Calculated properties

[r2SCAN+rVV10] OH-terminated amorphous HfO2 (6.7 OH nm⁻²), reaction HfCl4 → HfCl3* + Cl* at a full inhibitor layer of 1,2-ethanedithiol (bound by ethanedithiol + OH* → C2H5S2* + H2O; 3.3 per nm²), less one molecule per cell,, slab cell with a surface area of 1.19 nm² (remark: one patch of a glass that a learned potential made; the inhibitors move aside, over an unknown barrier): reacting Hf-O distance at the transition state = 2.04 Å, reacting Cl-Hf distance at the transition state (shorter of two) = 2.81 Å, reacting Cl-Hf distance at the transition state (longer of two) = 2.95 Å